Calculations on Sn2S3Te in Pm with BEEF-vdW yield an atomic volume of 28.2 Å3/atom.